DFT results

Within TM, Ti2AgCu (P4mm) is found to have an atomic volume of 15.3 Å³ per atom.
Within LDA (VWN), Ta3Cu (P4/mmm) is found to have a DOS within ~0.2 eV of E_F of 0.972 states/eV per atom and an average electron speed at the Fermi level of 3.476 10⁵ m/s.